Calculations on K4Mg2PbSn in Amm2 with DFT (r2SCAN) yield a tin electric field gradient (Vzz) of 2.24 ×10²¹ V/m² and a (Vxx − Vyy)/Vzz at the Sn site of 0.64.
Calculations on Fe3InGe2 in P6/mmm with DFT (r2SCAN) yield a Fermi-level density of states of 0.35 per eV per atom.